First-principles data

* cubic MgZnAl4O8 [F-43m], neutral Al monovacancy (V(Al)), 28-atom host supercell, chemical potentials taken from the elemental phases: SevenNet-l3i5 (machine-learned potential) defect formation energy 11.28 eV
* orthorhombic TiNbO4 [Cmmm], neutral Nb monovacancy (V(Nb)), 24-atom host supercell, chemical potentials taken from the elemental phases: DFT-PBEsol (remark: doubtful: it includes the strain energy of another functional's geometry) defect formation energy 4.90 eV
* B20 cobalt monogermanide [P213], neutral Ge monovacancy (V(Ge)), 32-atom supercell, Co-rich conditions: DFT-PBEsol (remark: doubtful: it includes the strain energy of another functional's geometry) defect formation energy 1.67 eV
* trigonal InGa5As5Sb [P3m1], neutral As antisite on the Ga site (As(Ga)) (site 5 of 5), 36-atom host supercell, chemical potentials taken from the elemental phases: DFT (LDA) defect formation energy 1.81 eV
* monoclinic BiSb3Te6 [Cm], neutral Te monovacancy (V(Te)) (site 2 of 6), 30-atom host supercell, chemical potentials taken from the elemental phases: r2SCAN+D3(BJ) defect formation energy 1.75 eV
* trigonal NbSnS3Se [P3m1], neutral Se monovacancy (V(Se)), 24-atom host supercell, chemical potentials taken from the elemental phases: PBE+D3(BJ) defect formation energy 2.24 eV
* tetragonal ZnFe2O4 (zinc iron oxide) [I41/amd], neutral Fe antisite on the Zn site (Fe(Zn)), 28-atom host supercell, chemical potentials taken from the elemental phases: DFT-PBEsol (remark: doubtful: it includes the strain energy of another functional's geometry) defect formation energy 0.48 eV
* anti-ThCr2Si2-type La2BiO2, neutral Bi monovacancy (V(Bi)), 25-atom host supercell, chemical potentials taken from the elemental phases: LAK (remark: doubtful: it includes the strain energy of another functional's geometry) defect formation energy 1.16 eV
* CuAl7 [R-3m], neutral Al vacancy (site 3 of 4), 32-atom cell, Al-rich: MACE-MPA-0 (machine-learned potential) defect formation energy 0.73 eV
* hexagonal LiPt [P-6m2], neutral Li monovacancy (V(Li)), 36-atom supercell, Pt-rich conditions: DFT-PBE defect formation energy -0.18 eV
* hexagonal NbWSe4 [P-6m2], neutral Nb antisite on the W site (Nb(W)), 24-atom host supercell, chemical potentials taken from the elemental phases: PET-OMat-S (machine-learned potential) (remark: doubtful: it includes the strain energy of another functional's geometry) defect formation energy -1.15 eV
* In3Ga3PAs5 [Pmm2], neutral As vacancy (site 1 of 3), 24-atom cell, from the pure elements: DFT-r2SCAN (remark: doubtful) defect formation energy 2.74 eV
* monoclinic PdSeS [P21/c], neutral H in an interstitial position (H(i)), 24-atom host supercell, chemical potentials taken from the elemental phases: PET-OMat-S (machine-learned potential) (remark: doubtful: it includes the strain energy of another functional's geometry) defect formation energy 0.28 eV
* InAl5P6 [P3m1], neutral P vacancy (site 2 of 6), 48-atom cell, from the pure elements: DFT-r2SCAN defect formation energy 4.55 eV
* tetragonal ZnGeP2 (zinc germanium diphosphide) [P-4m2], neutral Ge monovacancy (V(Ge)), 32-atom host supercell, chemical potentials taken from the elemental phases: DFT-PBE (remark: doubtful: it includes the strain energy of another functional's geometry) defect formation energy 3.56 eV
* cubic Si4GeC3 [P-43m], neutral Si antisite on the Ge site (Si(Ge)), 32-atom host supercell, chemical potentials taken from the elemental phases: PBE+D3(BJ) (remark: doubtful: it includes the strain energy of another functional's geometry) defect formation energy -0.43 eV
* Ge7Si5 [P1], neutral Si vacancy (next to 4 Ge), 36-atom cell, Ge-rich: LAK (remark: doubtful: it includes the strain energy of another functional's geometry) defect formation energy 3.27 eV
* BaSrTi2O6 [Cm], neutral O vacancy (site 3 of 4), 30-atom cell, from the pure elements: SevenNet-0 (machine-learned potential) defect formation energy 4.94 eV
* Ti2GaC MAX phase, neutral Ti antisite on the Ga site (Ti(Ga)), 32-atom host supercell, chemical potentials taken from the elemental phases: vdW-DF-cx (remark: doubtful: it includes the strain energy of another functional's geometry) defect formation energy 1.61 eV
* trigonal InGa3Se4 [P3m1], neutral In self-interstitial (In(i)), 32-atom host supercell, chemical potentials taken from the elemental phases: MACE-MPA-0+D3(BJ) (machine-learned potential) defect formation energy 0.88 eV
* trigonal ZnSiN2 (zinc silicon nitride) [P3m1], neutral N monovacancy (V(N)) (next to 3 Si and 1 Zn), 36-atom host supercell, chemical potentials taken from the elemental phases: SevenNet-l3i5+D3(BJ) (machine-learned potential) defect formation energy 4.60 eV
* tetragonal Hg2SeS [P-4m2], neutral Hg antisite on the Se site (Hg(Se)), 32-atom host supercell, chemical potentials taken from the elemental phases: DFT (LDA) defect formation energy 1.64 eV
* monoclinic Ge3SiO8 [P2/m], neutral Ge monovacancy (V(Ge)) (site 2 of 2), 48-atom host supercell, chemical potentials taken from the elemental phases: DFT (LDA) (remark: doubtful: it includes the strain energy of another functional's geometry) defect formation energy 12.25 eV
* triclinic Ga4PAsSb2 [P1], neutral As monovacancy (V(As)), 32-atom host supercell, chemical potentials taken from the elemental phases: WC (remark: doubtful: it includes the strain energy of another functional's geometry) defect formation energy 2.07 eV